orthorhombic Sb₂Se₃ (space group No. 62), tin on the selenium site, Wyckoff position 4c, coordinated by 3 Sb at an average distance of 2.87 Å
functional: r2SCAN+rVV10
Bader charge on Sn for defect charge state q = +4: 0.87 e
Bader charge on Sn for defect charge state q = +2: 0.67 e
Bader charge on Sn for defect charge state q = 0: 0.39 e
Bader charge on Sn for defect charge state q = -2: 0.05 e